DFT results

Crystal; System; Theory; Remark; ¹⁷O NMR quadrupolar coupling parameter C_Q [MHz]
a-InGaZnO4 model prepared by cooling at 270 K/ps; "O atom (bonded to 3 In and 1 Ga; 2.96 Å from the defect) at interstitial H (charge -1; as H on metal; nearest metals Zn at 1.7 Å, In at 1.8 Å, Ga at 3.0 Å, Zn at 3.0 Å and Ga at 3.5 Å)"; LAK on r²SCAN geometries; "such values missed their lab check; a learned potential made the glass; usually not the lowest form at this charge"; -2.42